{"compound": "α-cristobalite SiO₂(101) slab with 4.9 single Si–OH groups per square nanometer of surface", "system": "reaction O-B(OEt)2* + H2O → O-B(OH)(OEt)* + EtOH (co-reactant's ligand exchange; following O-H* + B(OEt)3 → O-B(OEt)2* + EtOH; the grafted B is bonded to one O of the surface), 1.63 nm² supercell", "method": "r2SCAN+rVV10", "remark": "charges from the smooth valence density", "Bader charge of the reacting B atom at the transition state [e]": 2.41}